DFT results

When a •N≡Ga3 dangling bond with an added F, near the interface of SiO2 on polar-face Al0.25Ga0.75N (interface 2 (SiO2 on N-polar Al0.25Ga0.75N(000-1)), 1.1 Å into the Al0.25Ga0.75N) is calculated with HISS (remark: one site in one model; a lower structure may be missing; the passivant doesn't stay bonded at the defect; the defect moves or rebonds away from this site; a nearby site is lower; a lower state of another sort isn't counted; the same calculation in HSE06 missed its lab check), the transition level above valence band of Al0.25Ga0.75N (0/-1) is 1.61 eV.